Within DFT-r2SCAN, V_O defect in amorphous In-Ga-Zn oxide, In/Ga/Zn = 2/1/2 (averaged over O sites with O–In coordination number 3) (remark: a learned potential made the glass; not checked against measurements) is found to have an energy relative to the average O site (charge +2) of -0.06 eV.

Within DFT-r2SCAN, an O vacancy in amorphous In-Zn oxide (In:Zn = 1:1) (mean over O sites bonded to 4 In) (remark: a learned potential made the glass; not checked against measurements) is found to have an energy relative to the average O site (charge +2) of -0.06 eV.